First-principles data

## low-density non-crystalline InGaZnO₄ (mass density 5.24 g/cm³), Ga atom (neighbours O at 1.86, 1.88 and 1.88 Å; H at 1.57 Å; nearest metal Zn at 2.96 Å; 1.57 Å from the defect) at an O vacancy holding one H (charge 0; as H on metal; the missing O was bonded to 2 Ga and 2 Zn; nearest metals Ga at 1.7 Å, Zn at 2.5 Å, Ga at 2.9 Å, In at 3.3 Å and Zn at 3.5 Å)
LAK on r2SCAN geometries results
remark: a learned potential made the glass; this form is never the stable one in HSE06
net s spin on the atom (in its PAW sphere): 0.004 electrons
net p spin on the atom (in its PAW sphere): 0.005 electrons
net d spin on the atom (in its PAW sphere): 0.001 electrons